First-principles data

| Crystal | Symmetry | System | Method | Remark | Result |
|---|---|---|---|---|---|
| monoclinic zirconium(IV) oxide | - | aluminum-chlorine pair (Al_Zr–Cl_O), charge -1, spin 1/2, on the O site with 3 Zr at a mean 2.09 Å, about C1 symmetry, nucleus: Zr with 7 O at 2.05 to 2.31 Å, 5.65 Å from the atom with the most spin | PBEsol on HSE06 geometries | not checked against measurements | ⁹¹Zr quadrupole coupling constant CQ -25.2 MHz |
| hafnium zirconate (HfZrO4) | Pc, monoclinic | tantalum-vacancy pair (Ta_Hf–V_O), polar orthorhombic phase, Hf and Zr in alternate (001) planes, charge 0, spin 1/2, on the O site with 2 Hf and 2 Zr at a mean 2.19 Å, about C1 symmetry, nucleus: Zr with 6 O at 2.07 to 2.21 Å, 3.32 Å from the atom with the most spin | hybrid DFT (HSE06) | not checked against measurements | ⁹¹Zr quadrupole coupling constant CQ -40.5 MHz; nuclear quadrupole coupling asymmetry η 0.24 |
| m-hafnium(IV) oxide | - | zirconium-vacancy pair (Zr_Hf–V_O), charge +1, spin 1/2, on the O site with 3 Hf at a mean 2.08 Å, about C1 symmetry, nucleus: Zr with 6 O at 2.03 to 2.24 Å, part of the defect and with the most spin | hybrid DFT (HSE06) | - | ⁹¹Zr quadrupole coupling constant CQ -55.7 MHz; nuclear quadrupole coupling asymmetry η 0.45; Voronoi spin population of the atom 0.291 electrons; spin-up minus spin-down s occupation in the atom's PAW sphere 0.026 electrons; net p-electron spin within the atom's projector augmented-wave sphere 0.008 electrons; integrated d spin density inside the atomic PAW sphere 0.102 electrons |